{"compound": "Sr2Pt4Ga3Sn", "space_group": "P-4m2, #115", "method": "r2SCAN", "compression modulus [GPa]": 104}
{"compound": "La6Sb2As3Te", "space_group": "C2/m, #12", "method": "r2SCAN+rVV10", "elastic stiffness constant C11 [GPa]": 149, "elastic stiffness constant C12 [GPa]": 22.3, "elastic stiffness constant C13 [GPa]": 26.1, "elastic stiffness constant C22 [GPa]": 113, "elastic stiffness constant C23 [GPa]": 60.4, "elastic stiffness constant C33 [GPa]": 109}
{"compound": "Y3Co8Al", "space_group": "R3m, #160", "method": "r2SCAN", "average volume per atom [Å³/atom]": 15}
{"compound": "Y8P4Se3S", "space_group": "R-3m", "method": "r2SCAN", "E_f [eV atom⁻¹]": -2.1}
{"compound": "BaTa2O3(PO4)2", "space_group": "R-3m, #166", "method": "r2SCAN", "G-modulus [GPa]": 55.2, "modulus of elasticity [GPa]": 137, "Poisson's ratio ν": 0.24, "mass density [g/cm3]": 5.20, "bulk modulus under hydrostatic loading [GPa]": 80.4, "A^U": 0.90}
{"compound": "Y6Bi2SbTe3", "space_group": "C2/m", "method": "r2SCAN+rVV10", "G-modulus [GPa]": 37.0, "modulus of elasticity [GPa]": 93.2, "Poisson's ratio ν": 0.26, "mass density [g/cm3]": 6.76, "bulk modulus under hydrostatic loading [GPa]": 64.2, "A^U": 1.6}
{"compound": "Th4SeS3", "space_group": "Cmmm", "method": "r2SCAN", "Fermi-level DOS including spin-orbit effects [per eV per atom]": 0.72}
{"compound": "C18H32O22Y2", "space_group": "P-1", "method": "r2SCAN+rVV10", "linear pressure coefficient of Eg [meV/GPa]": -67.1, "calculated dE_g/d ln V [eV]": 1.47, "calculated logarithmic volume derivative of the minimum direct bandgap [eV]": 1.42, "bulk modulus under hydrostatic loading [GPa]": 22.0}
{"compound": "CuZnSb2", "space_group": "P-3m1, #164", "method": "r2SCAN", "Vzz(Cu) [×10²¹ V/m²]": -0.07, "quadrupole asymmetry parameter for copper": 0.00, "Cu quadrupolar coupling constant CQ (absolute value) [MHz]": 0.363, "highest Cu NQR frequency [MHz]": 0.181, "Vzz(Zn) [×10²¹ V/m²]": -1.83, "quadrupole asymmetry parameter for zinc": 0.00}
{"compound": "Cs2Tl2MgBr6", "space_group": "C2/m, #12", "method": "r2SCAN+rVV10 shifted to the HSE06 gap", "index of refraction at 589 nm along a principal axis tilted 56° from a": 1.89, "refractive index at 33° from [001] at a wavelength of 589 nm": 1.94, "nb(589 nm)": 1.94}
{"compound": "Sb2O(SO4)2", "space_group": "P41212, #92", "method": "r2SCAN", "Vzz(Sb) [×10²¹ V/m²]": -48.7, "quadrupole asymmetry parameter for antimony": 0.09, "Sb quadrupolar coupling constant CQ (absolute value) [MHz]": 639, "highest Sb NQR frequency [MHz]": 191, "Vzz(S) [×10²¹ V/m²]": 2.36, "quadrupole asymmetry parameter for sulfur": 0.59}
{"compound": "Na2YF6", "space_group": "P-62m, #189", "method": "r2SCAN", "product of resistivity and electron mean free path along the least favourable axis [×10⁻¹⁶ Ω m²]": 82.2, "current spin polarization [%]": -100}